Simulation summary

formula, symmetry, system, method, remark, result
triclinic Mg2B2O5, -, electron self-trapping, r2SCAN meta-GGA, -, self-trapping energy 1.06 eV; trap level below the conduction band edge 4.05 eV; strain energy of the distorted lattice 2.99 eV; barrier height for site-to-site hopping 1.06 eV
α-BeI2, -, point defect Li_Be, r2SCAN+rVV10 with HSE06 band edges, further charges may be stable, acceptor ionization energy (0/-1) 1.27 eV; (0/-1) CTL below the CBM 3.51 eV
Ba5Nb0.5Ta3.5O15, No. 164, configurationally random alloy, HSE06 hybrid DFT, -, calculated energy gap 4.42 eV
ZnCd2S3, No. 44, point defect V_Zn, r2SCAN with HSE06 band edges, further charges may be stable, 300 K emission peak width (FWHM) for capture of a CBM electron by the -1 charge state 0.39 eV
EuCl2, Pnma, "(001) surface, ending in Cl over Eu, Cl and Cl, from the bulk band edges", HSE06 hybrid DFT, -, E_vac − E_CBM 1.30 eV
ZnO2, No. 205, point defect N_O, r2SCAN with HSE06 band edges, -, number of unpaired electrons (q = +1) 0.00; number of unpaired electrons (q = 0) 1; number of unpaired electrons (q = -1) 0.00
kesterite SnMgCu2Se4, -, "point defect Sb_Sn, in the growth environment that most promotes this defect", r2SCAN with HSE06 band edges, -, midgap formation energy 0.70 eV
B0.933Cr0.067As, F-43m, random alloy, r2SCAN meta-GGA, -, volume 14.2 Å³ per atom
AgC2N3(0 0 1) surface, No. 62, "top layer N, then CN and AgC, from the bulk band edges", r2SCAN+rVV10, -, E_vac − E_CBM 2.76 eV
Ga3Au2PdMg3(11-20) surface, No. 189, "top layer a half layer of Ga, then 2 Mg", r2SCAN meta-GGA, -, vacuum work function 3.63 eV
SrGa2As2, P2/m, "O on As's site, site 2n at 0.26 0.5 0.53", r2SCAN with HSE06 band edges, further charges may be stable, no-phonon line energy for electron trapping by the defect in charge state 0 0.41 eV; reorganization energy for electron capture by the q = 0 defect 0.21 eV; mean phonon energy ħω for electron capture at q = 0 19 meV; lower bound on the electron–phonon coupling strength (Huang–Rhys S) for electron capture at defect charge 0 11.2; classical electron capture barrier for charge state 0 0.05 eV
Heusler MnNi2Sb(1 1 1) surface, -, "top layer a half layer of Sb, then Ni", r2SCAN meta-GGA, -, "shift of the outer Sb atoms toward the vacuum, relative to the slab midplane -0.06 Å"
CaRhIn, Pnma, "neutral Ca vacancy, Ca-rich", r2SCAN meta-GGA, -, defect formation energy 2.88 eV
Sr2Ge2Se5, No. 14, "point defect I_Se, site multiplicity 4, Wyckoff letter e, coordinates 0.32 0.51 0.29", r2SCAN+rVV10 with HSE06 band edges, further charges may be stable, (+1/-1) CTL above the VBM 1.98 eV; (+1/-1) CTL below the CBM 0.16 eV
ZnAgLaAs2(10-12) surface, No. 156, "top layer As, then Ag, from the bulk band edges", HSE06 hybrid DFT, -, VBM depth below vacuum 4.07 eV
Zn2Sn2As3P, C2, "(110) surface, ending in half a plane of As over Zn, from the bulk band edges", HSE06 hybrid DFT, -, VBM depth below vacuum 4.89 eV
zinc-blende GaP, No. 216, O_P–O_P center, HSE06 hybrid DFT, shallow levels aren't counted, maximum stable charge 2 e; most negative thermodynamically stable charge state -2 e
Sn2Se3S, Pmn21, -, r2SCAN+rVV10, -, energy cost of exfoliation per unit area (ΔE_exf) 16.6 meV/Å^2; exfoliation energy 68 meV atom⁻¹; vacuum level shift ΔE_vac across the layer 0.13 eV
ZnY2Se4, No. 227, point defect Zn_Y, r2SCAN+rVV10 with HSE06 band edges, -, no-phonon line energy for electron trapping by the defect in charge state 0 0.63 eV; reorganization energy for electron capture by the q = 0 defect 0.48 eV; mean phonon energy ħω for electron capture at q = 0 18 meV; lower bound on the electron–phonon coupling strength (Huang–Rhys S) for electron capture at defect charge 0 26.3; classical electron capture barrier for charge state 0 0.01 eV
HgZnTe2, P-4m2, "interstitial H, in the growth that favours it most", r2SCAN+rVV10 with HSE06 band edges, further charges may be stable, formation energy at the VBM for charge state +1 1.18 eV; formation energy at the VBM for charge state -1 2.92 eV
NbHf3C2N2(0001) surface, No. 166, "top layer a half layer of Hf, then N", r2SCAN meta-GGA, -, vacuum work function 4.24 eV
Zn2CdMg2Se5(0 1 0) surface, No. 44, "top layer CdSe, then ZnSe, from the bulk band edges", r2SCAN+rVV10, -, E_vac − E_CBM 4.09 eV
GaRhLa2(1 0 -1) surface, No. 11, "top layer 2 La, then Rh", r2SCAN meta-GGA, -, "shift of the outer La atoms toward the vacuum, relative to the slab midplane 0.01 Å"
MgSe2O5(0 1 0) surface, No. 60, "top layer Mg, then 3 O, 2 Se, 2 O, 2 O, 2 Se, 3 O, Mg and Mg", r2SCAN meta-GGA, -, surface energy per unit area 0.61 J/m2